Computed values

| Crystal | Symmetry | Case | Functional | Remark | Result |
|---|---|---|---|---|---|
| GeSi5 | C2/m | - | GGA-PBE | - | calculated minimum direct band gap 0.484 eV |
| ZrHf3Si4 | Cmc21 | Cmc21 chemical order, 40% hetero-pairs | DFT-LDA | doubtful: it includes the strain energy of another functional's geometry | E_f -0.9 eV per atom |